compound & case & method & remark & net Al growth per cycle at 100 °C [atoms/nm²] & net Ni growth per cycle at 100 °C [atoms/nm²] \\
\hline
thermal ALD of NiAl on Al/Ni-terminated NiAl(110) from Ni(iPr-amd)2, then AlH(CH3)2 & doses: 10 Pa for 2 s then 100 Pa for 10 s, with 5 s purges, iPr-amd: N,N'-diisopropylacetamidinate & a mean-field microkinetic model on rev-vdW-DF2 (worse than guessing on published processes) & this model missed its lab check; the precursor already loosens a ligand as it lands; the model has no sink for the precursor's carbon, so any that stays limits growth; saturation is unsure, as dense layers rebuild the surface; no growth of NiAl, with solid C favoured; that may be false, as this functional puts deposition too far uphill & 0.00 & 0.00 \\